First-principles data

Crystal	Space group	System	Method	Result
monoclinic Si2CGe	#8	neutral Si-site vacancy (V_{Si}) (site 6 of 6), supercell size: 24 atoms, reference: pure elements	PET-OMat-S (machine-learned potential)	formation energy 1.37 eV
Hf3Fe3PbGe2	P-62m	-	SevenNet-0 (machine-learned potential)	formation energy -0.34 eV per atom